Q: What does r2SCAN give for a neutral Ba vacancy in Ba2AuAg3Sn4 in P-4m2 (30-atom cell)?
A: The DOS within ~0.4 eV of EF is 0.477 states/eV per atom.

Task: estimate the r2SCAN result for a Fe substitutional on Ni (Fe_{Ni}) in NiVP in No. 189 (1 out of 9) (remark: doubtful: the average over energy may be far from the value at the Fermi level itself, and can even change the other way).
Answer: DOS within ~0.4 eV of EF 0.870 states/eV per atom

Q: What does HSE06 give for an Ag substitutional on Fe (Ag_{Fe}) in full-Heusler FeCo2Si (1 out of 8)?
A: The DOS within ~0.4 eV of EF is 0.231 states/eV per atom, the degree of spin polarisation around EF is 1.09 %, the net spin magnetic moment per cell is 43.08 μB and the max. atomic spin moment ms is 3.293 μB.

Q: What does PBEsol give for VZrCN in R-3m?
A: The DOS within ~0.4 eV of EF is 0.475 states/eV per atom.

Q: What does HSE06 give for Pd substituting for Ni in Hf3Fe2Ni in P4/mmm (1 in 4)?
A: The DOS within ~0.4 eV of EF is 0.431 states/eV per atom.

Q: What does r2SCAN+D3(BJ)+SOC give for a neutral Kr interstitial (Kr_{i}) in Hf6NS in No. 163 (32-site supercell)?
A: The DOS within ~0.4 eV of EF is 0.460 states/eV per atom.

Q: What does r2SCAN give for a Mn substitutional on Co (Mn_{Co}) in CoIr2 in No. 12 (with 16.7% manganese)?
A: The DOS within ~0.4 eV of EF is 0.997 states/eV per atom, the degree of spin polarisation around EF is -1.68 %, the net spin magnetic moment per cell is 14.92 μB and the max. atomic spin moment ms is 3.513 μB.

Task: estimate the HSE06 result for FeGe in No. 221 (remark: doubtful).
Answer: DOS within ~0.4 eV of EF 0.135 states/eV per atom

Q: What does r2SCAN give for a neutral H interstitial (H_{i}) in Mo2SrSi2C in No. 123 (24-site supercell)?
A: The DOS within ~0.4 eV of EF is 0.424 states/eV per atom.

Q: What does HSE06 give for an As substitutional on Ge (As_{Ge}) (site 4 of 4) in Ge4C in No. 2 (1 out of 24)?
A: The DOS within ~0.4 eV of EF is 0.095 states/eV per atom.

Task: estimate the rVV10 result for the neutral Nb self-interstitial (Nb_{i}) in NbHf3S8 in No. 164 (36-site supercell) (remark: doubtful: the cells may differ in a second way, such as a distortion that only some of them made, so their differences needn't come from the stated change).
Answer: DOS within ~0.4 eV of EF 0.214 states/eV per atom

Task: estimate the r2SCAN result for Cu substituting for Ga in Mo2GaC MAX phase in P63/mmc (1 in 8).
Answer: DOS within ~0.4 eV of EF 0.535 states/eV per atom

Q: What does r2SCAN give for a neutral Ta vacancy (V_{Ta}) (site 2 of 2) in TaCa3O6 in No. 148 (40-site supercell)?
A: The DOS within ~0.4 eV of EF is 0.096 states/eV per atom.

Q: What does r2SCAN+SOC give for a Li substitutional on Ga (Li_{Ga}) (9-fold site) in Ga4Nb5 in No. 193 (1 out of 16)?
A: The DOS within ~0.4 eV of EF is 0.490 states/eV per atom.

Task: estimate the r2SCAN+rVV10 result for the neutral Sr self-interstitial (Sr_{i}) in In3Mg5Sr2 in No. 115 (30-site supercell).
Answer: DOS within ~0.4 eV of EF 0.391 states/eV per atom

Task: estimate the TASK result for the neutral Ga self-interstitial (Ga_{i}) in Ga9Fe2La in No. 191 (24-site supercell).
Answer: DOS within ~0.4 eV of EF 0.255 states/eV per atom